formula & case & functional & remark & result \\
\hline
gaseous Al(CH3CH(CH3)O)(NH2)2 & - & ωB97X-D3(BJ) & - & electric dipole moment 1.15 D \\
gaseous Gd(C13H32N3Si2)(hmds)2 (C13H32N3Si2 has SMILES CC(C)N=C([N-]C(C)C)N([Si](C)(C)C)[Si](C)(C)C) & from the crystal with space group P21/c, 4 formula units per primitive cell, hypothetical packing copied from the Ce analogue & rev-vdW-DF2 & - & electric dipole moment 3.77 D; ⟨Gd–N⟩ 2.311 angstrom \\
gaseous Ta(HCOO)(CO)4 & - & ωB97X-D3(BJ) & - & electric dipole moment 3.16 D \\
gaseous Pt(CH2CHCH2)2(NH2)2 & - & ωB97X-D3(BJ) & a species has a lower, rearranged form & electric dipole moment 2.47 D \\
gaseous Nb(C5H15N2Si)(NtBu)(NMe2)2 (C5H15N2Si has SMILES CN(C)[N-][Si](C)(C)C) & from the crystal with space group P21/c, 8 formula units per primitive cell, hypothetical packing copied from the Ta analogue & rev-vdW-DF2 & - & electric dipole moment 2.27 D; ⟨Nb–N⟩ 2.057 angstrom \\
gaseous Pt(cod)(C4F9)2 (C4F9 has SMILES F[C-](F)C(F)(F)C(F)(F)C(F)(F)F) & from the crystal with space group P-1, 4 formula units per primitive cell & rev-vdW-DF2 & - & electric dipole moment 9.52 D; ⟨Pt–C⟩ 2.213 angstrom \\
gaseous IrH(hfac)(OH)(CO) & hfac: hexafluoroacetylacetonate & ωB97X-D3(BJ) & - & electric dipole moment 1.56 D \\
gaseous Ti(NH2)I3 & - & ωB97X-D3(BJ) & - & electric dipole moment 2.80 D \\